{"compound": "α-cristobalite SiO2(101) with 4.9 single silanols per nm²", "system": "reaction Ge-O-H* + SiH(NMe2)3 → Ge-O-SiH(NMe2)2* + HNMe2 (next cycle's ligand exchange; following O-H* + GeCl4 → O-GeCl3* + HCl and then O-GeCl3* + H2O → O-GeCl2(OH)* + HCl and then O-GeCl2(OH)* + H2O → O-GeCl(OH)2* + HCl and then O-GeCl(OH)2* + H2O → O-Ge(OH)3* + HCl; the grafted Ge is bonded to one O of the surface), 1.63 nm² cell", "method": "HSE06-D3(BJ)//r²SCAN+rVV10", "calculated HOMO–LUMO gap of the thin slab before reaction (including surface states) [eV]": 7.57, "E_HOMO (slab, vs. vacuum, before reaction) [eV]": -9.00, "slab LUMO energy relative to vacuum before the reaction step [eV]": -1.44, "calculated band gap of the thin slab after the reaction step (surface states included, any gas-phase product removed) [eV]": 5.05, "vacuum-referenced highest occupied level of the reacted slab once any volatile product has desorbed [eV]": -6.21, "E_LUMO − E_vac of the slab after reaction, with any gaseous byproduct removed [eV]": -1.17}